compound	space group	case	functional	result
Ga3 In1 Ni4	No. 166	-	MACE-MPA-0 (machine-learned potential)	softest optical mode frequency at q = 0 (negative if unstable) 70.89 cm⁻¹
hexagonal perovskite BaNiO₃	-	biaxially strained by -2% in the (112̄0) plane	HSE06 hybrid DFT	calculated E_gap 3.22 eV
Al	No. 166	-	DFT (PBEsol)	DOS near EF (about ±0.4 eV) 0.250 states/eV per atom
Ni1 Rh3	No. 166	in the unit cell of Co₃Ni	TM	DOS near EF (about ±0.2 eV) 1.150 states/eV per atom; average vF 4.623 10⁵ m/s; spin polarization around the Fermi energy -8.53 %; maximum local spin moment 0.259 μB